Computed values

Within r2SCAN+rVV10, O-covered (5.1 per nm²) rearranged C54-TiSi2(001), starting from the bare surface (periodic surface cell, 1.57 nm² in area) (remark: a rebuilt layer, which a real surface needn't reach; from a provisional projection) is found to have a mean ICOHP of O–Si pairs for added O bonded to 1 Si and 1 Ti of -9.53 eV, a mean oxygen–silicon bond order ICOBI for newly added oxygen bonded to 1 silicon and 1 titanium of 0.83, a mean O-Ti ICOHP for added O bonded to 1 Si and 1 Ti of -5.01 eV and an avg. O–Ti ICOBI, added O coordinated by 1 Si and 1 Ti atoms of 0.80.